DFT results

Within transition-state theory on ωB97M-V//r2SCAN+rVV10 with a CCSD(T) cluster correction, the reaction N-H* + InMe3 → N-InMe2* + CH4 (first ligand exchange) on Si(100)-(2×1), NH2 + H on every dimer, non-alternating (all NH2 on the same side of the dimer row) (A = 1.18 nm² per surface cell) (remark: r2SCAN+rVV10 missed its lab check on barriers) is found to have a lg(k/s⁻¹), adsorbed state → TS, at 100 °C of -2.2, a lg(k/s⁻¹), adsorbed state → TS, at 200 °C of 1.0, a lg(k/s⁻¹), adsorbed state → TS, at 300 °C of 3.0 and a lg(k/s⁻¹), adsorbed state → TS, at 400 °C of 4.5.
The reaction O-H* + O-Hf(OH)3* → (O)2Hf(OH)2* + H2O (condensation; following O-H* + HfCl4 → O-HfCl3* + HCl and then O-HfCl3* + H2O → O-HfCl2(OH)* + HCl and then O-HfCl2(OH)* + H2O → O-HfCl(OH)2* + HCl and then O-HfCl(OH)2* + H2O → O-Hf(OH)3* + HCl; the grafted Hf is bonded to one O and one OH of the surface) on a-SiO2 surface, OH coverage 4.1 nm⁻² (A = 1.45 nm² per surface cell) was studied in transition-state theory on ωB97M-V//r2SCAN+rVV10 (remark: not checked against measurements; may be largely strain; one patch of a glass that a learned potential made; the products lie above the transition state), where its log₁₀ of the first-order rate constant for barrier crossing at 100 °C, in s⁻¹ equals 6.0, its log₁₀ of the first-order rate constant for barrier crossing at 200 °C, in s⁻¹ equals 7.3, its log₁₀ of the first-order rate constant for barrier crossing at 300 °C, in s⁻¹ equals 8.1 and its log₁₀ of the first-order rate constant for barrier crossing at 400 °C, in s⁻¹ equals 8.7.
Within transition-state theory on r2SCAN+rVV10, the reaction Si2H6(g) → Si2H5* + H* (dissociative adsorption) at two bonded surface atoms (bare Ge and bare Ge) on H-terminated Si(110) except at the reaction site (A = 1.25 nm² per surface cell) (remark: this method missed its lab check on barriers) is found to have a lg(k/s⁻¹), adsorbed state → TS, at 800 °C of 9.1 and a lg(k/s⁻¹), adsorbed state → TS, at 1000 °C of 9.6.